Computed values

According to r²SCAN, Al$_{5}$AgS$_{8}$ (space group F-43m, No. 216) has a V/N of 19 Å³/atom.
According to r²SCAN, Al$_{4}$Rh$_{2}$Zr$_{5}$ (space group Pbam, No. 55) has a bulk resistivity times mean free path along the axis where the product is largest of 76.4 ×10⁻¹⁶ Ω m².
At the r2SCAN+rVV10 level, InAgTeS (space group I2$_{1}$2$_{1}$2$_{1}$, No. 24) shows an Ag 4d electron count per atom (filled states) of 9.9, an occupied Ag 4d band center relative to the valence band maximum of -3.37 eV, an In 5s electron count per atom (filled states) of 1.0, an occupied In 5s band center relative to the valence band maximum of -6.25 eV, an In 5p electron count per atom (filled states) of 1.6 and a Te 5s electron count per atom (filled states) of 1.7.
At the r²SCAN level, CaSF (space group Cmce, No. 64) shows a magnitude of C$_{Q}$(S) of 43.5 MHz, a highest-frequency S NQR line of 21.7 MHz, a main component V$_{zz}$ of the EFG tensor at F of -1.12 ×10²¹ V/m² and an electric field gradient asymmetry η at the fluorine nucleus of 0.23.